Calculated properties

Within GFN1-xTB (tight binding), PbSi7 [Cmm2] is found to have a cell volume per atom of 25.4 Å^3/atom.

Within BEEF-vdW, AuZnAl4 [I41/amd] is found to have a N(E) within ~0.4 eV of E_F of 0.266 states/eV per atom.

Within GFN1-xTB (tight binding), Ga2AlAs3 [I-4m2] is found to have a cell volume per atom of 23.2 Å^3/atom.

Within r2SCAN+rVV10, PtCo3Si4 [R3] (remark: doubtful: it includes the strain energy of another functional's geometry) is found to have an E_form of -0.43 eV atom⁻¹.

SrCa2Al [P4/mmm] was studied in r²SCAN, where its N(E) within ~0.2 eV of E_F equals 0.816 states/eV per atom, its mean Fermi speed equals 4.515 10⁵ m/s, its ħω_p (directional average) equals 4.001 eV, its Drude ħω_p (ab-plane component) equals 3.807 eV, its unscreened plasma frequency along c equals 4.364 eV and its orientationally averaged ρλ figure of merit equals 16.79 10⁻¹⁶ Ω m².

Within optPBE-vdW, K2MgGeO4 [I-4] is found to have a calculated E_gap of 3.61 eV.

LaNbS4 [C2/c] was studied in PBEsol, where its G_H equals 27.27 GPa, its E_Hill equals 72.79 GPa, its polycrystalline Poisson's ratio ν (Hill average) equals 0.334, its polycrystalline longitudinal elastic wave velocity v_l equals 4.989 km/s and its polycrystalline shear wave velocity equals 2.489 km/s.

Within HSE06, Al3InP2AsSb [P1] is found to have a cell volume per atom of 24.3 Å^3/atom.